1. D022 NbPd3, biaxial ε∥ = -2.4%, (001) plane: r²SCAN mean Fermi velocity 4.814 10⁵ m/s, energy relative to the unstrained cell 18.47 meV/atom, mean in-plane stress, positive in tension -8.410 GPa
2. L12 Cu3Pt, uniaxial strain ∥ [110]: -1.5%: rVV10 (remark: doubtful) mean Fermi velocity 5.078 10⁵ m/s